Simulation summary

Compound	Space group	Method	Energy of formation [eV per atom]
ScAl7P8	P3m1	r²SCAN	-0.76
CaMgS2	R-3m	r2SCAN+rVV10	-2.07
CsPrBr4	P4/nbm	r2SCAN+rVV10	-2.08
Hg3Zn3Se4S2	I-42d	r2SCAN+rVV10	-0.54
Pt7IrO15F	Pm	B3LYP	-0.61
K4Mo14N21	P-6	r²SCAN	-0.52
ordered Ba2Zr0.75Ti0.25Se0.5S3.5	C2/m	vdW-DF3-opt2	-2.01
Cs5BaPd9Se12	Cmme	r²SCAN	-0.90